Calculated properties

We ran r²SCAN on HSE06 geometries on a titanium–yttrium defect pair (TiHf–YZr) in hafnium zirconate (HfZrO4) (Pc, no. 7) (polar orthorhombic phase, Hf and Zr in alternate (001) planes, charge 0, spin 1/2, about C1 symmetry, nucleus: Hf with 7 O at 2.09 to 2.25 Å, 2.11 Å from the atom with the most spin) (remark: hardly checked against measurements for such a metal; a lower, rearranged state exists; the isotropic part lacks core polarization) and found that its A_iso(¹⁷⁷Hf) is -14.8 MHz and its ¹⁷⁷Hf anisotropic hyperfine parameter b (A∥ = a + 2b) is -0.33 MHz. When a selenium-for-sulfur substitution (SeS) in zinc-blende ZnS (using elemental reference phases for the atomic chemical potentials) is calculated with rev-vdW-DF2 with HSE06 band edges (remark: not checked against measurements), the energy of defect formation with the Fermi level at the gap centre is 0.43 eV and the most stable charge state with the Fermi level at midgap is 0.00 e. When a nitrogen–nitrogen defect pair (NO–NO) in cuprite red copper oxide (energetically preferred configuration in each charge state) is calculated with hybrid DFT (HSE06) (remark: the spin is unsure; not checked against measurements), the (+/0) CTL above the VBM is 0.10 eV, the dε(+1/0)/dP, referenced to the VBM is -1 meV/GPa and the pressure coefficient of E_C − ε(+1/0) is 25 meV/GPa. When a sodium-for-aluminum substitution (NaAl) in alpha-aluminum(III) oxide (R-3c, no. 167) (total magnetic moment 2 μB for q = 0 and 1 μB for q = -1) is calculated with DD-r²SCAN, the ΔQ (0/-1) is 1.54 amu^½ Å and the maximum atomic displacement between charge states 0 and -1 is 0.15 Å. We ran DLPNO-CCSD(T)/CBS//B3LYP-D4 plus ωB97M-V/SMD solvation on SiH3-SiH3 as a silicon cluster model, Si-Si bond oxidized by H2O2(aq) (1 mol/L etchant, direct one-step oxidation, no extra explicit H2O) (remark: this method missed its lab check) and found that its reactant-complex free energy at 25 °C, referenced to the free reactants is 23.3 kJ mol⁻¹, its Gibbs free energy of activation from the separated reactants, 2 × Si–O formed, Si–Si and O–O broken, T = 25 °C is 170.3 kJ mol⁻¹ and its relative free energy of the product complex (PC) at 25 °C, with the sum of the isolated reactants set to zero is -499.6 kJ mol⁻¹. We ran DFT (r2SCAN) on an O atom (bonded to 2 In and 2 Zn; 2.29 Å from the defect) at an O vacancy holding one H (charge +1; as H on metal; the missing O was bonded to 5 Zn; nearest metals Zn at 1.9 Å, Zn at 2.0 Å, Zn at 2.1 Å, Zn at 2.4 Å and Zn at 2.5 Å) in amorphous indium-zinc oxide (1:2 In:Zn) (remark: such values missed their lab check; a learned potential made the glass) and found that its nuclear quadrupole coupling constant C_Q of ¹⁷O is 2.56 MHz and its quadrupolar asymmetry parameter η_Q is 0.15. We ran r²SCAN molecular dynamics on the recoil ejection of GeF from the surface of clean Ge(100)-p(2×2) (buckled dimers) + 3.1 HF/nm² (GeF group with 3 Ge–Ge bonds to the solid and its Ge at 1.66 Å below the outermost atom, launched as a whole along the outward normal, 1.28 nm² surface cell, T = 0 K) (remark: not checked against measurements) and found that its residual outward E_trans of escaped GeF (est., E_recoil = 6.811 eV) is 0.37 eV and its residual outward E_trans of escaped GeF (est., E_recoil = 7.37 eV) is 0.98 eV. We ran PBEsol ΔSCF on r²SCAN+rVV10 geometries on an N atom (bonded to 2 C and Hf; N-C 1.45 Å, N-Hf 2.07 Å; one of 2 alike) of intact adsorbed Hf(NMe2)4 on hydroxylated m-HfO2(-111) termination (per nm²: 2.3 terminal OH, 2.3 μ-OH, 2.3 H2O) (areal coverage of 0.76 per square nanometer) (remark: its lab check passed, but had no case like this; at best metastable, as a reacted form is lower; a bond of the surface opens) and found that its BE(N 1s) relative to E_vac of the surface prior to adsorption (single-line experimental calibration) is 402.35 eV. We ran transition-state theory on RPBE//r²SCAN+rVV10 on the reaction O-H* + InMe3 → O-InMe2* + CH4 (first ligand exchange) on (001) surface of monoclinic ZrO2, hydroxylated with 7.5 bridging OH per nm² (1.07 nm² surface cell) (remark: r2SCAN+rVV10 missed its lab check on barriers) and found that its log10 of the pseudo-first-order rate constant (s⁻¹) for reaction of a free site with the gas at 1 Torr and 400 °C is -4.6. When indium in place of an palladium atom in amorphous Pd80Si20 (sample mean, one value per site) is calculated with DFT (r2SCAN) (remark: not checked against measurements; a learned potential made the glass; only 2 sites gave a value; sites were chosen for an easy hop of the host's atom), the binding energy to a neighboring Pd vacancy (positive = attractive) is 0.19 eV. We ran HSE06 ΔSCF on r²SCAN geometries on the O atom (of those within 4 Å) whose 1s level changes most at an O vacancy holding one H (charge -1; with two electrons trapped on metals) in a-InGaZnO4 cooled at a rate of 3 × 10¹² K/s (remark: not checked against measurements; a learned potential made the glass; without the cell's charged background, about 0.2 eV higher per unit of positive charge; some sites may ionize in a larger cell; some sites include a lasting rearrangement of the glass; most sites are probably less stable than at charge +1) and found that its O 1s core-level shift (CLS) averaged over the 6 sites with 1 In, 1 Ga and 1 Zn as bonded neighbours, referenced to the mean O binding energy in the defect-free film is -0.52 eV. When the band of the Si-O stretch of OH bonded to Si (mixed with the motion of the slab's own bonds; bend of OH bonded to Ge; 6 modes per cell) at the reacting site before the step Ge-O-H* + HfCl4 → Ge-O-HfCl3* + HCl (earlier: GeCl4 binds at O-H and loses Cl as HCl, then H2O replaces the grafted group's Cl with OH, releasing HCl (three times)) on alpha-cristobalite SiO2 (101) surface carrying 4.9 × 10¹⁴ single silanols/cm² (1.6 nm² supercell) is calculated with rev-vdW-DF2, the mean length of the bonds involved in the stretch is 1.642 Å. We ran optB88-vdW//rev-vdW-DF2 on the reaction Rh(MeCp)(chd)* → Rh(cyclo[C(CH2)CHCHCHCH])(chd)* + H* on Rh(111) precovered with 7.6 CO per nm² (1.57 nm² cell, chd: 1,3-cyclohexadiene) (remark: the same calculation in rev-vdW-DF2 missed its lab check on clean surfaces' barriers; any barrier to entering the layer is left out) and found that its transition-state level on the energy profile, with the gas-phase reactant as zero is -1.71 eV. We ran rev-vdW-DF2 on an antiparallel bilayer of CdCl2 sliding from AbC AcB to AbC BaC stacking (sites lettered from the bottom, anions in capitals) (remark: not checked against measurements) and found that its in-plane lattice constant held at the single-layer value is 3.832 Å, its Δ(V_vac,top − V_vac,bottom) is 13.0 mV, its out-of-plane 2D switchable polarisation (magnitude of ΔP_z/2) is 0.057 pC/m, its interlayer shear strength is 235 MPa, its C11 component of the monolayer's 2D stiffness tensor is 30.3 N/m and its C12 component of the monolayer's 2D stiffness tensor is 10.0 N/m. When the reaction SiI* + H* → HI* + Si* on Si/Ti-terminated Ti5Si3(0001) is calculated with optB88-vdW//rev-vdW-DF2 (remark: not checked against measurements; the program warned about an electronic state), the reaction energy for separately adsorbed reactants and products is 2.07 eV. We ran HSE06-D3(BJ)//r²SCAN+rVV10 on the etch step (*N)2(*NH)SiF + HCl(g) → (*N)(*NH)SiClF + *NH (HCl breaking the Si-N back bond (to *N)) on amorphous Si3N4 with 4.3 NH2 and 4.3 NH per nm² (at the Si that starts bonded to F at 1.61, N at 1.70, N at 1.78 and N at 1.82 Å, whose 1.78 Å bond breaks, 1.16 nm² cell) (remark: its edge-sharing tetrahedra may be unusually reactive; one patch of a glass that a learned potential made; one site of one small amorphous model; the surface is metastable, as it has a lower form) and found that its calculated thin-slab band gap including surface states with the products adsorbed is 4.62 eV. We ran r²SCAN + harmonic transition-state theory on sulfur interstitial migration in iridium(IV) oxide (IrO2) (P4_2/mnm, no. 136) (ground state S_O with the O atom pushed out, slow direction lying in (001)) (remark: not checked against measurements; most of the impurity would be trapped at vacancies, so a measured diffusivity would be lower) and found that its common logarithm of the diffusion constant in m² s⁻¹ at 100 °C is -35.8, its common logarithm of the diffusion constant in m² s⁻¹ at 400 °C is -22.4, its common logarithm of the diffusion constant in m² s⁻¹ at 800 °C is -16.2, its activation energy for diffusion from the Arrhenius slope at 400 °C is 2.22 eV and its log₁₀[D₀/(m² s⁻¹)] at 400 °C is -5.8. We ran r²SCAN on HSE06 geometries on Cu on Y's site in cubic Y2O3 (Ia-3) (charge -1, spin 1/2, on the Y site with 6 O at a mean 2.28 Å, about C1 symmetry, nucleus: Y with 6 O at 2.24 to 2.32 Å, 3.29 Å from the atom with the most spin) (remark: hardly checked against measurements for such a metal; the isotropic part lacks core polarization) and found that its isotropic hyperfine constant a of yttrium-89 is 1.65 MHz and its anisotropic ⁸⁹Y hyperfine parameter b (A∥ = a + 2b) is -0.18 MHz. When a Si dangling bond (backed by two Si and one Ge, a model of the Pb1 centre) near the interface of Si0.75Ge0.25(001)/SiO2 interface with Si0.75Ge0.25 pseudomorphically strained to Si (1.0 Å into the Si0.75Ge0.25 from interface 1, total charge 0, reaction: Si• + H2S → Si-SH + H) is calculated with LC-ωPBE (remark: one path at one site in one model; the bonds that change differ from those named; an end point may not be fully relaxed; not checked against measurements), the relative energy of the initial state (zero: separated neutral dangling bond and H2S gas molecule) is 0.32 eV, the energy at the top of the minimum-energy path relative to the unreacted neutral dangling bond and isolated H2S is 2.03 eV and the energy of the final state with respect to the neutral dangling bond plus free H2S is 1.78 eV. When the aqueous cleavage of the Si-N bond of SiF3-N(CH3)SiH3 (a cluster model of SiCN) by acid hydrolysis with H3O⁺ (3 further explicit waters, etchant at 1 mol/L, associative path) is calculated with ωB97M-V/SMD//B3LYP-D4 (remark: this method missed its lab check; ωB97M-V's Si-N barriers are far below those from measured etch rates), the gas-phase electronic energy term in the Gibbs free energy barrier ΔG‡ at 25 °C is 21.6 kJ mol⁻¹, the continuum solvation contribution to ΔG‡ at 25 °C is -30.0 kJ mol⁻¹, the zero-point energy contribution to the Gibbs free energy of activation at 25 °C is 8.7 kJ mol⁻¹, the thermal enthalpy contribution to the Gibbs free energy of activation at 25 °C is -6.1 kJ mol⁻¹ and the contribution of the entropy of activation to ΔG‡ at 25 °C (−TΔS‡) is 67.8 kJ mol⁻¹. We ran HSE06 ΔSCF on r²SCAN+rVV10 geometries on a C atom (bonded to 2 H, N and C; C-N 1.45 Å, C-C 1.53 Å; one of 3 alike) of intact adsorbed Hf(NEtMe)4 on bare AlN (10-10) substrate (areal coverage of 0.59 per square nanometer) (remark: not checked against measurements; partly dissociated, with a bond stretched by over 18%; at best metastable, as a reacted form is lower) and found that its E_B(C 1s) − E_B(C 1s of C bonded to 2 H, N and C in gas-phase Hf(NEtMe)4) is 0.15 eV. When an O atom (bonded to 2 In and 2 Zn; 3.47 Å from the defect) at interstitial H (charge -1; as a hydroxyl; nearest metals Zn at 2.5 Å, Ga at 2.5 Å, Zn at 2.5 Å, Ga at 2.7 Å and Zn at 3.0 Å) in amorphous InGaZnO_x (In/Ga/Zn molar ratio 1/3/6) is calculated with LAK on r²SCAN geometries (remark: such values missed their lab check; a learned potential made the glass; metals trap two of the electrons, and in HSE06 such forms are almost never as stable as charge +1; includes a lasting rearrangement of the glass), the nuclear quadrupole coupling constant C_Q of ¹⁷O is -2.77 MHz. When the gas-phase protolysis TiH2CpCl + H2 → TiH3Cp + HCl is calculated with collision-limit rate theory on r²SCAN-D4//ωB97X-D3(BJ) (remark: the same calculation in ωB97M-V missed its lab check on rates; no saddle was found, and the real rate may be far lower), the log10 of the upper-bound bimolecular rate constant in cm³/(molecule·s) at 100 °C (high-pressure limit) is -38.1, the log10 of the upper-bound bimolecular rate constant in cm³/(molecule·s) at 200 °C (high-pressure limit) is -31.6, the log10 of the upper-bound bimolecular rate constant in cm³/(molecule·s) at 300 °C (high-pressure limit) is -27.4 and the log10 of the upper-bound bimolecular rate constant in cm³/(molecule·s) at 400 °C (high-pressure limit) is -24.5. When Ca on Ti's site in Ti (P63/mmc) is calculated with RPBE on r²SCAN geometries (remark: not checked against measurements), the solution energy of Ca relative to bulk Ca is 2.04 eV.